First-principles data

## InFr3Cl6 (R-3c, #167)
DD-RSH-CAM with spin-orbit coupling results
calculated band-gap energy: 7.43 eV

## ordered CoTe0.5Se1.5 (Pc, #7)
r²SCAN results
calculated band-gap energy: 0.00 eV

## ScMnLi3O5 (C2/m, #12)
r²SCAN results
calculated band-gap energy: 2.92 eV

## Bi2ONI (Cccm, #66)
HSE results
calculated band-gap energy: 1.85 eV

## CsSiBr3 (R3m)
HSE results
calculated band-gap energy: 1.94 eV

## ordered RbIn0.5Al0.5H2 (Pmma, #51)
HSE results
calculated band-gap energy: 1.35 eV

## CdMoTeO6 (cadmium telluromolybdate) (P-42_1m, #113), start: r²SCAN
GW (G0W0 from r2SCAN) results
calculated band-gap energy: 4.97 eV
experimental value: band gap = 3.59 eV (tetragonal)

## K2ZrSiO5 (Cmcm)
r²SCAN results
calculated band-gap energy: 4.39 eV

## ordered CsMo3Te1.5S1.5 (P-62m, #189)
r2SCAN+rVV10 results
calculated band-gap energy: 0.00 eV

## CeMoO3 (Pnma)
r2SCAN+U results
calculated band-gap energy: 1.69 eV

## Cs2MgI4 (Ama2)
r2SCAN+rVV10 results
calculated band-gap energy: 4.46 eV

## LiAlH4 (lithium alanate) (Pnc2, #30)
HSE results
calculated band-gap energy: 4.64 eV